Simulation summary

Formula  Space group  System  Functional  Computed electronic band gap [eV]
WMoTe4  P21/m  +0.75% shear strain between [100] and [010]  PBE+D3(BJ)  0.0